monoclinic Al2Sr3Ge4(110) (C2/m), 3.9 Å thick film
functional: HSE12
electron affinity χ: 2.38 eV

monoclinic As2SSe2 (C2/m), substitutional chlorine impurity at the selenium site (3-fold site), site fraction 1/12
functional: rVV10
remark: doubtful: the moment doesn't fit the electron count, so bands are partly filled on this k-mesh
net spin magnetisation per cell: 0.647 μB
largest single-site spin moment (m_max): 0.111 μB

orthorhombic Zr2Hf4C3N3 (Pmm2)
functional: LDA
density of states within about 0.4 eV of the Fermi energy: 0.247 states/eV per atom

rhombohedral Mo4WNb2 (R3m)
functional: BLYP
density of states within about 0.4 eV of the Fermi energy: 0.547 states/eV per atom

InAl5As3Sb3 (P3m1), Pb substituting for In, 1 in 4
functional: SevenNet-l3i5 (machine-learned potential)
ΔE_sub: 0.72 eV

tetragonal Al2RhNb(110) (P4/mmm), 8.3 Å thick film
functional: PBEsol
calculated band gap E_g: 0.00 eV

orthorhombic Co2ZrP2 (Fmmm)
functional: PBEsol
remark: doubtful: it relaxed to a cell whose proportions differ from the given one's by over 8%
density of states within about 0.4 eV of the Fermi energy: 0.559 states/eV per atom
spin polarisation near the Fermi level: -2.04 %
largest single-site spin moment (m_max): 0.483 μB

trigonal IrHf6Sb2 (P31m), neutral vacant hafnium site (13-fold site), supercell size: 27 atoms
functional: r²SCAN
density of states within about 0.4 eV of the Fermi energy: 0.709 states/eV per atom

orthorhombic AlIr2Pt3 (Cmmm)
functional: MACE-MPA-0 (machine-learned potential)
V/N: 14.9 Å3/atom

K2CoF6 (Fm-3m)
functional: WC
remark: doubtful: it includes the strain energy of another functional's geometry
enthalpy of formation: -2.27 eV/atom

tetragonal MoOBr4 (I4), neutral vacant bromine site, supercell size: 30 atoms
functional: r²SCAN+rVV10
net spin magnetisation per cell: 1 μB
largest single-site spin moment (m_max): 0.252 μB

Al3B2P4As (Cm)
functional: PBEsol
remark: doubtful
m_h* (harmonic average over directions): 0.408 m0

tetragonal ZnAgMn (P4/nmm), neutral carbon interstitial, 24-atom simulation cell, with respect to the elemental phases
functional: PET-OMat-S (machine-learned potential)
E_f: 0.95 eV

rhombohedral Al5P2Sb3(11-20) (R3m), 8.3 Å thick film
functional: HSE06
electron affinity χ: 4.04 eV

Ce2CoIr3B4C2 (C222)
functional: r²SCAN
density of states within about 0.4 eV of the Fermi energy: 0.880 states/eV per atom
excess enthalpy over a mechanical mixture of I4/mmm CeIr2B2C and I4/mmm CeCo2B2C: 0.565 meV per atom

orthorhombic LiCsI2(100) (Immm), 11.7 Å thick film
functional: MGGAC
calculated band gap E_g: 5.17 eV

tetragonal GaPdRh (I4mm)
functional: v2-sregTM
density of states within about 0.4 eV of the Fermi energy: 0.654 states/eV per atom

tetragonal Rh5LaSrAs2 (P4/mmm), substitutional gadolinium impurity at the lanthanum site, site fraction 1/4
functional: PET-OMat-S (machine-learned potential)
ΔE_sub: -0.08 eV

monoclinic GaIn2Ag3Se6 (C2), substitutional lead impurity at the indium site (site 1 of 3), site fraction 1/4
functional: B3PW91
remark: doubtful: a missing or small moment may come from starting with too little spin, or none
calculated largest E_g near the Fermi energy: 0.823 eV
calculated occupied-unoccupied gap: 0.000 eV
net spin magnetisation per cell: 0.000 μB
largest single-site spin moment (m_max): 0.000 μB

trigonal La3N2S(11-20) (P-3m1), 9.5 Å thick film
functional: SevenNet-0 (machine-learned potential)
surface energy γ: 0.72 J m⁻²

monoclinic Ni8Co3(100) (C2/m), 11.3 Å thick film
functional: HSEsol
remark: doubtful
E_vac − E_F: 4.14 eV

orthorhombic CdCaBaAs2(110) (Cmc2_1), 8.6 Å thick film
functional: HSE06
calculated band gap E_g: 1.35 eV

Au7ZnIn2Sb2 (Fmmm), Pt substituting for Au (6-fold site), 1 in 14
functional: optB88-vdW
remark: doubtful: it includes the strain energy of another functional's geometry
ΔE_sub: -0.62 eV

trigonal LiGeBiTe3(11-20) (P3m1), 4.3 Å thick film
functional: vdW-DF3-opt2
remark: doubtful: it includes the strain energy of another functional's geometry
surface energy γ: 0.33 J m⁻²